First-principles data

crystal & system & theory & remark & result \\
\hline
low-density non-crystalline InGaZnO$_4$ (mass density 5.24 g/cm³) & O atom (bonded to 2 Ga and 1 Zn; 2.97 Å from the defect) at an O vacancy holding one H (charge -1; as H on metal; the missing O was bonded to 2 In and 1 Zn; nearest metals In at 1.5 Å, In at 1.8 Å, Zn at 2.1 Å, Ga at 3.3 Å and Zn at 3.5 Å) & LAK on r2SCAN geometries & such values missed their lab check; a learned potential made the glass; it may ionize in a larger cell; metals trap two of the electrons, and in HSE06 such forms are almost never as stable as charge +1; the sign means little, as η is near 1 & ¹⁷O C_Q -3.20 MHz \\
Si$_3$H$_8$* → SiH$_3$SiH$_2$SiH$_2$* + H* on W-precovered, Si-terminated tetragonal WSi$_2$(112) (18.5 W/nm²) & surface cell area 1.24 nm² & harmonic transition-state theory on optB88-vdW//rev-vdW-DF2 & the same calculation in rev-vdW-DF2 missed its lab check on clean surfaces' barriers; an adsorbate has partly split; an adsorbed state may be short-lived; the layer is metastable; no saddle, as the path falls straight to the products; may be too fast, as any rise to the separated fragments isn't counted; a reactant or product has no intact minimum; further bonds break past the saddle & log10 of the site-normalized backward rate constant in s⁻¹ at unit coverages, 300 °C 10.9 \\